First-principles data

According to PBEsol+D3(BJ), Cd3HgTe4 in #215 has a ΔE_mix vs. F-43m CdTe and F-43m HgTe of 2.718 meV/atom.

According to PBEsol+D3(BJ), CdHgTe2 in #115 has a ΔE_mix vs. F-43m CdTe and F-43m HgTe of 4.156 meV/atom.